Experiment gives CoSi2 (Fm-3m) a work function of 4.62 eV (polycrystal). According to PBEsol, the CaF2-type CoSi₂(111) surface (6.1 Å film) has a work function of 5.21 eV.